Calculated properties

## Ni solute atom at the [0001]-tilt Σ7 (21-30) symmetric GB in hexagonal close-packed Ru, energetically preferred site, 0.61 nm² of boundary area per solute atom
r2SCAN results
shortest Ni-Ru distance from the solute: 2.35 Å
QTAIM charge of the Ni solute: -0.02 e
atomic magnetic moment of the Ni solute, Hirshfeld partitioning: 0.00 Bohr magnetons
atomic volume of the Ni solute (Voronoi): 13.3 Å3